Q: What does DFT (r2SCAN) give for the (111) facet of Ca2Pt6B (Fm-3m, no. 225) (terminated by CaPt3 over B)?
A: The tensile surface stress averaged over directions is 2.0 N/m.

Q: What does DFT (r2SCAN) give for the (0001) facet of BaYPd2As2 (P-3m1, no. 164) (terminated by a half layer of Ba over PdAs)?
A: The tensile surface stress averaged over directions is 0.5 N/m.

Task: estimate the r2SCAN+rVV10 result for the (201) facet of La2Pd2Bi (P4/mbm, no. 127) (terminated by Pd over La).
Answer: tensile surface stress averaged over directions 1.1 N/m

Task: estimate the r2SCAN+rVV10 result for the (001) facet of Ag3SbSe2S2 (C2, no. 5) (terminated by a half layer of Ag over Se).
Answer: tensile surface stress averaged over directions -0.4 N/m

Task: estimate the DFT (r2SCAN) result for the (20-1) facet of Fe2InO4 (P2/c, no. 13) (terminated by O over Fe, O, O, In, O, Fe and O).
Answer: tensile surface stress averaged over directions 1.7 N/m

Q: What does DFT (r2SCAN) give for the (0001) surface of Sc3O (P63/mcm) (ending in half a plane of O over 3 Sc)?
A: The tensile surface stress averaged over directions is 0.1 N/m.

Task: estimate the r2SCAN+rVV10 result for the (01-1) surface of C18H10Cl8CuF4N2S2 (P-1) (ending in H over Cl).
Answer: tensile surface stress averaged over directions 0.1 N/m

Q: What does r2SCAN+rVV10 give for the (101) facet of Cs2PSe5 (P-1, no. 2) (terminated by Cs over 3 Se)?
A: The tensile surface stress averaged over directions is 0.0 N/m.

Q: What does DFT (r2SCAN) give for the (14-50) facet of Sc6AsO12 (R-3, no. 148) (terminated by 2 O over Sc6AsO8)?
A: The tensile surface stress averaged over directions is 1.7 N/m.

Task: estimate the DFT (r2SCAN) result for the (001) facet of BaAg2GeS4 (I-42m, no. 121) (terminated by a half layer of Ag over 2 S).
Answer: tensile surface stress averaged over directions 0.7 N/m

Q: What does DFT (r2SCAN) give for the (11-26) surface of La3Ir2 (R-3) (ending in La3Ir over La3Ir4)?
A: The tensile surface stress averaged over directions is 0.7 N/m.

Q: What does DFT (r2SCAN) give for the (110) facet of cubic Zr2C (Fd-3m, no. 227) (terminated by a half layer of C over Zr)?
A: The tensile surface stress averaged over directions is 1.3 N/m.